Simulation summary

[DFT-LDA] ordered Hf0.5Ti0.5O2 (space group I-4m2, no. 119), 1 + 1 superlattice: frequency of the highest optical mode at Γ in the computed cell = 702.6 1/cm
[MACE-MPA-0 (machine-learned potential)] Ni7Sn2Si2 (space group P3m1), 2 + 2 superlattice: frequency of the highest optical mode at Γ in the computed cell = 370.2 1/cm
[PET-OMAD-S (machine-learned potential)] HgPbMg2Se4 (space group P3m1, no. 156), 1 + 1 superlattice: frequency of the highest optical mode at Γ in the computed cell = 283.4 1/cm
[GGA-PBEsol] CuPt-ordered GaP0.5As0.5: frequency of the highest optical mode at Γ in the computed cell = 350.8 1/cm
[PBE+D3(BJ)] MoSeTe (space group P-6m2, no. 187): frequency of the highest optical mode at Γ in the computed cell = 336.3 1/cm, harmonic average of the effective mass of holes over crystal directions = 0.783 mₑ, Voigt–Reuss–Hill shear modulus = 41.51 GPa, Young's modulus (Voigt–Reuss–Hill average) = 98.76 GPa, second-order elastic constant C11 = 161.4 GPa, second-order elastic constant C12 = 35.54 GPa
[MACE-MPA-0 (machine-learned potential)] ScHgInC2 (space group P-4m2): frequency of the highest optical mode at Γ in the computed cell = 379.7 1/cm
[GGA-PBE] ordered In0.5Ga0.5P0.5Sb0.25As0.25 (space group P3m1, no. 156), 1 + 1 superlattice: frequency of the highest optical mode at Γ in the computed cell = 332.9 1/cm
[BLYP] rock-salt AgCl (space group Fm-3m): frequency of the highest optical mode at Γ in the computed cell = 75.81 1/cm
[SevenNet-l3i5 (machine-learned potential)] MnNiSTe (space group P3m1, no. 156) (remark: doubtful: it relaxed to a cell whose proportions differ from the given one's by over 8%): frequency of the highest optical mode at Γ in the computed cell = 288.5 1/cm
[GGA-PBEsol] Cd3ZnTeSSe2 (space group Pm), 1 + 1 superlattice: frequency of the highest optical mode at Γ in the computed cell = 288.6 1/cm
[GGA-PBE] Ba2F2IBr (space group P4mm), 1 + 1 superlattice: frequency of the highest optical mode at Γ in the computed cell = 248.2 1/cm
[PBE+D3(BJ)] ordered W0.5Mo0.5Se2 (space group P-6m2, no. 187): frequency of the highest optical mode at Γ in the computed cell = 348.6 1/cm
[SevenNet-0 (machine-learned potential)] LiAuPdO2 (space group Imm2, no. 44): frequency of the highest optical mode at Γ in the computed cell = 521.2 1/cm
[SevenNet-l3i5 (machine-learned potential)] Ca2ScReO6 (space group Fm-3m): frequency of the highest optical mode at Γ in the computed cell = 839.4 1/cm
[MACE-MPA-0 (machine-learned potential)] MgLaScO4 (space group I4mm, no. 107), 1 + 1 superlattice: frequency of the highest optical mode at Γ in the computed cell = 753.4 1/cm
[MACE-MPA-0 (machine-learned potential)] BaSrZrSnO6 (space group Pmmm), 1 + 1 superlattice: frequency of the highest optical mode at Γ in the computed cell = 717.5 1/cm